DFT (r2SCAN) run on CdZnSnO4 [Pmma, #51], chlorine-for-oxygen substitution (ClO) (5-fold site), with 6.25% chlorine finished: calculated widest gap near the Fermi level = 0.749 eV, calculated gap between filled and empty levels = 0.000 eV
DFT (PBEsol) run on Fe5Rh3 [Im-3m] finished: lattice constant a = 5.872 Å, density = 9.646 g/cm³, mean distance to the nearest neighbour = 2.542 Å, mean distance from Rh to its 8 nearest neighbours = 2.542 Å
r²SCAN+SOC run on Pt4Cu3Al3 [P3m1], (11-20) surface, 4.2 Å film (remark: doubtful: it includes the strain energy of another functional's geometry) finished: surface energy = 1.5 J/m2
DFT (r2SCAN) run on Ga3Al3B2P8 [R3m, #160] finished: lattice constant a = 3.711 Å, lattice constant c = 73.41 Å
DFT (r2SCAN) run on LaTlSeTe [R3m, #160] finished: volume = 35 Å³/atom
hybrid DFT (HSE06) run on Pt2Te(10-11) [P63/mmc, #194], d_slab = 12.6 Å finished: work function = 5.0 eV
DFT (r2SCAN) run on W3Ru [Pm-3n, #223], vanadium-for-tungsten substitution, 1/24 substitution finished: density of states within about 0.4 eV of the Fermi level = 0.906 states/eV per atom
DFT (r2SCAN) run on Ti4Co7Ge6 [Im-3m, #229], gallium-for-germanium substitution (GaGe), 1/12 substitution finished: density of states within about 0.4 eV of the Fermi level = 0.666 states/eV per atom
DFT (PBEsol) run on MgZnSe2(110) [I-42d, #122], d_slab = 4.1 Å finished: electron affinity = 3.4 eV
DFT-LDA run on RbLaMo2O8 [P4/nnc, #126], neutral oxygen vacancy (VO), 24-atom supercell, referenced to the pure elements (remark: doubtful: it includes the strain energy of another functional's geometry) finished: defect formation energy = 5.4 eV
r²SCAN+rVV10 run on Sr2NiO3Cl(100) [P4/nmm, #129], d_slab = 3.8 Å finished: net moment = 0.1 μB/atom
hybrid DFT (HSE06) run on Mn2Rh3Ge [Cmmm], (010) surface, 19.2 Å film (remark: doubtful: it includes the strain energy of another functional's geometry) finished: surface energy = 1.8 J/m2
DFT (PBEsol) run on Ba3Mg2Cu2Sb4 [P-3m1, #164], phosphorus-for-antimony substitution (PSb) (4-fold site), 1/16 substitution finished: substitution energy = -0.3 eV
HISS run on Nb5In2 [C2/m, #12] finished: calculated band gap = 0.0 eV
SCAN+rVV10 run on Ga4AlN2P3 [R3m], (11-20) surface, 7.2 Å film finished: ionization energy = 5.7 eV
DFT (r2SCAN) run on CaMo2O4 [Imma, #74], tungsten-for-molybdenum substitution (WMo), 1/8 substitution finished: net spin moment of the cell = 0.000 μB, largest spin moment on one atom = 1.749 μB